{"formula": "polar orthorhombic (Pca21) Hf0.5Zr0.5O2 with Al on 3.12% of the cation sites and F on 1.56% of the anion sites", "case": "stress-free, one quasi-random Zr16Hf15AlO63F cell, uniform polarization reversal with the polar and spacer layers swapping roles", "xc": "r2SCAN", "remark": "the same calculation in r2SCAN+rVV10 missed its lab check; another path to the same state is lower; real films switch at far lower fields", "intrinsic coercive field from the path's steepest slope (forward) [MV/cm]": 12.4, "intrinsic coercive field from the path's steepest slope (backward) [MV/cm]": 10.3}
{"formula": "HfO₂:Sm (Pca2₁, 12.5% cation-site substitution, 3.12% of O sites vacant for charge balance)", "case": "zero stress, single Hf₂₈Sm₄O₆₂ SQS cell, homogeneous polarization switching with polar and spacer layers interchanged", "xc": "LDA", "remark": "the same calculation in r2SCAN+rVV10 missed its lab check; includes an atom's hop to another site; real films switch at far lower fields", "intrinsic coercive field from the path's steepest slope (forward) [MV/cm]": 9.1, "intrinsic coercive field from the path's steepest slope (backward) [MV/cm]": 3.9}